Formula; Case; Method; Remark; Reaction energy of filling the O vacancy (negative if favourable) (from ½N2, charge 0 when empty and -1 when filled, Fermi level at the conduction band minimum) [eV]; Reaction energy of filling the O vacancy (negative if favourable) (from ½N2, charge +2 when empty and -1 when filled, Fermi level at the conduction band minimum) [eV]
N on O's site in amorphous InGaZnO4; at an O site originally bonded to Ga at 1.84 Å, Zn at 1.96 Å, In at 2.19 Å; HSE06 (relaxed in HSE06); "a learned potential made the glass; not checked against measurements, and a related check on crystals missed; one site in one model; includes a lasting rearrangement of the glass"; 0.13; 0.71